DFT results

Formula, Space group, Case, Functional, Result
KMgRhF6, Pna21, -, DFT-HSE06, calculated E_g^dir 4.37 eV
Cl1 F1 N2 Th2, "R3m, rhombohedral", -, DFT-HSE06, calculated E_g^dir 3.10 eV; crystal density 7.97 g/cm3; formation energy with respect to competing phases 29 meV atom⁻¹
PbTaF7, P21/m, -, DFT-HSE06, calculated E_g^dir 7.17 eV; calculated energy gap including spin-orbit interaction 6.39 eV; crystal density 6.88 g/cm3; formation energy with respect to competing phases -65 meV atom⁻¹
RbNbMoO6, C2, no spin, DFT-r2SCAN, calculated E_g^dir 3.10 eV
CaGa2Te4, I422, -, DFT-HSE06, calculated E_g^dir 1.17 eV; calculated energy gap including spin-orbit interaction 0.67 eV
O1 S1 Sn2, "P4/nmm, tetragonal", -, DFT-HSE06, calculated E_g^dir 1.74 eV
N1 Na1 Sn1, "P6_3mc, hexagonal", -, DFT-HSE06, calculated E_g^dir 2.13 eV
ordered Rb0.5Na0.5CdSb, "P-3m1, trigonal", -, DFT-HSE06, calculated E_g^dir 0.40 eV
As1 O6 Sb3, "P-1, triclinic", -, DFT-HSE06, calculated E_g^dir 4.04 eV
K1 O6 Te2 Y1, "Pnma, orthorhombic", -, DFT-HSE06, calculated E_g^dir 4.24 eV
CaNbO2N (calcium niobium oxynitride), "Pmc2_1, orthorhombic", -, DFT-r2SCAN, calculated E_g^dir 2.25 eV
Hg2MoTe2O8, C2/c, -, DFT-HSE06, calculated E_g^dir 4.20 eV; calculated energy gap including spin-orbit interaction 4.03 eV; crystal density 4.55 g/cm3; formation energy with respect to competing phases 22 meV atom⁻¹
Ag3 K3 Sb2, "R-3m, rhombohedral", -, DFT-HSE06, calculated E_g^dir 1.66 eV
BaAl2Si2O8 (barium aluminosilicate), "P2_1/c, monoclinic", -, DFT-r2SCAN, calculated E_g^dir 5.57 eV
KN3 (potassium azide), "P4/mmm, tetragonal", -, DFT-HSE06, calculated E_g^dir 4.87 eV
KNa2BP2, I4/mmm, -, r2SCANh, calculated E_g^dir 2.63 eV; crystal density 1.70 g/cm3
As1 Cu1 Te2, "P3m1, trigonal", -, DFT-HSE06, calculated E_g^dir 1.01 eV; crystal density 6.35 g/cm3; formation energy with respect to competing phases 61 meV atom⁻¹
Ga1 K3 P2, "Ibam, orthorhombic", -, DFT-HSE06, calculated E_g^dir 1.58 eV
Cl1 Sc1 Te1, "C2/m, monoclinic", -, r2SCAN+rVV10, calculated E_g^dir 1.29 eV
As3 Cd4 K1, "R-3m, rhombohedral", -, DFT-HSE06, calculated E_g^dir 0.08 eV
K3AuSO4, P-43m, -, DFT-HSE06, calculated E_g^dir 4.22 eV
Rb3TaSe4, Pnma, -, DFT-HSE06, calculated E_g^dir 3.17 eV
MgZn3Ti2O8, Cc, -, DFT-HSE06, calculated E_g^dir 3.81 eV
Ba2 O3 Sr1, "I4/mmm, tetragonal", -, DFT-HSE06, calculated E_g^dir 3.53 eV